With r2SCAN+rVV10, we obtain for an unsupported (111) nanosheet comprising 6 cationic layers of m-ZrO2 (P21/c) (2 Zr of the second cation layer replaced by Y, with 1 O vacancy, per 49 Å² cell, no adsorbates) (remark: not checked against measurements) a solution energy (taking up bixbyite Y2O3 and giving off monoclinic ZrO2) of 0.119 eV per Y and a change on doping in the vacuum-level step (face near the dopants minus far face) of -0.74 eV.